| compound | symmetry | case | theory | remark | binding energy to the dislocation (positive if they attract, Fermi level 0.76 eV above the valence band) [eV] | binding energy to the dislocation (positive if they attract, Fermi level 2.61 eV above the valence band) [eV] |
|---|---|---|---|---|---|---|
| SiC | P63mc | S on C's site at the Si core of the basal 90° Shockley partial, 4H polytype, Burgers vector 1/3⟨1-100⟩, line along ⟨11-20⟩, glide plane (0001), core structure: glide set, with the single-period reconstruction, one defect per 12.3 Å of line | HSE06 on r²SCAN geometries | the same calculation in r2SCAN missed its lab check in Si | 1.26 | 1.25 |